Simulation summary

amorphous InGaZnO₄ quenched at 270 K/ps, Ga atom (neighbours O at 1.84, 1.86 and 1.87 Å; H at 1.59 Å; nearest metal Zn at 2.93 Å; 1.59 Å from the defect) at an O vacancy holding one H (charge -1; as H on metal; the missing O was bonded to 2 In, 1 Ga and 1 Zn; nearest metals Ga at 1.8 Å, Zn at 1.9 Å, In at 2.3 Å, In at 3.5 Å and In at 3.6 Å)
functional: r²SCAN ΔSCF
remark: not checked against measurements; a learned potential made the glass; metals trap two of the electrons, and in HSE06 such forms are almost never as stable as charge +1; includes a lasting rearrangement of the glass; without the cell's charged background, about 0.2 eV higher per unit of positive charge
Ga 2p binding energy relative to the average for gallium in the defect-free film: -0.14 eV